formula  method  remark  result
cubic silicon (110) with a cubic HfPdSn (110) overlayer  r2SCAN+rVV10  -  W_sep 2.66 J/m^2; shortest interatomic distance across the interface 2.43 Å; interface dipole (ID) -0.66 eV
ruthenium (0001) contact to single-layer MoSSe (S side down)  r2SCAN+rVV10 with HSE06 band edges  this method failed a lab check: a barrier's change between two contacts, against spectra  electron Schottky barrier 0.66 eV; hole Schottky barrier 1.288 eV